Simulation summary

| formula | space group | case | functional | DOS within ~0.2 eV of EF [states/eV per atom] | average electron speed at the Fermi level [10⁵ m/s] | spin polarization P close to the Fermi level [%] | maximum local spin moment [Bohr magnetons] |
|---|---|---|---|---|---|---|---|
| PdVSb | F-43m | pressurized to 2.5 GPa | WC | 1.201 | 1.305 | 97.06 | 1.842 |